Computed values

Crystal  Symmetry  Case  Method  Directionally averaged bare plasma frequency [eV]  Orientation-averaged ρλ product [10⁻¹⁶ Ω m²]  VRH Poisson's ratio  Longitudinal wave speed cL in a polycrystal [km/s]  Transverse wave speed cT in a polycrystalline solid [km/s]  Elastic-constant Debye temperature TD [K]
lithium aluminide (LiAl)  Fd-3m, No. 227  using the LiZn cell parameters  r²SCAN  2.500  41.85  0.221  8.675  5.190  706.8